Computed values

Within PET-MAD-S 1.6 (machine-learned potential), ordered PbS0.25Se0.75 (space group P4/mmm) (remark: doubtful: it includes the strain energy of another functional's geometry) is found to have a ΔE (vs. Pmm2 phase) of 0.03 meV per atom.

Within PBEsol, MgZnO2 (space group P4/mmm) (+3% biaxial strain in the (001) plane, other dimensions held) (remark: without LO-TO splitting) is found to have an ω_max(Γ) of 486 cm⁻¹.

PtFeAs (space group P-62m) (constrained to the FePtP lattice) was studied in PBE, where its magnetization M equals 0.81 μB/atom.

Within rev-vdW-DF2, litharge (lead(II) oxide) (-1% biaxial strain parallel to (001)) is found to have a strain energy Es of 1.477 meV per atom and a ⟨σ∥⟩ (tension positive) of -1.090 GPa.